Computed values

Q: What does PBE0@PBE give for the (112̄0) facet of sodium yttrium sulfide (NaYS₂) (space group R3̄m, no. 166) (d_slab = 6.0 Å)?
A: The EA is 1.95 eV.

Q: What does GGA-PBEsol give for the (100) facet of strontium calcium titanium oxide (SrCaTi₂O₆) (space group I4̄2m, no. 121) (d_slab = 8.1 Å)?
A: The EA is 3.71 eV.

Q: What does rev-vdW-DF2 give for the (001) surface of scheelite-type PbWO4 (space group I41/a) (11.9 Å film)?
A: The EA is 4.29 eV.

Q: What does GGA-PBEsol give for the (010) BiSbSeTe₂ surface (space group Cm, no. 8) (d_slab = 6.4 Å)?
A: The EA is 4.41 eV.

Q: What does rVV10 give for a two-dimensional (2D) nanosheet of titanium gallium chloride (TiGaCl₆) (space group R3, no. 146) (number of layers: 2)?
A: The EA is 5.37 eV.

Q: What does GGA-PBEsol give for a (10-10) film of GaP (about 10 Å thick)?
A: The EA is 3.93 eV.

Task: estimate the DFT-LDA result for the (010) ordered In₀.₅Ga₀.₅As surface (space group Cm, no. 8) (d_slab = 8.4 Å).
Answer: EA 4.17 eV

Task: estimate the GGA-PBE result for the (100) ScBS₃ surface (space group I4̄m2, no. 119) (d_slab = 3.4 Å).
Answer: EA 4.52 eV

Task: estimate the GGA-PBE result for the (11-20) surface of MgZn4SSe4 (space group R3m) (8.1 Å film).
Answer: EA 3.79 eV

Task: estimate the GGA-PBE result for the (001) monoclinic lanthanum tantalate surface (d_slab = 11.5 Å).
Answer: EA 1.65 eV

Task: estimate the PBE+D3 result for a film with its surfaces parallel to the (101̄0) planes of zinc telluride (ZnTe) (approximately 11 Å thick, with O on the outermost Te sites).
Answer: EA 4.58 eV

Task: estimate the r²SCAN result for the (110) surface of Pb4TeSSe2 (space group P4mm) (6.1 Å film).
Answer: EA 3.06 eV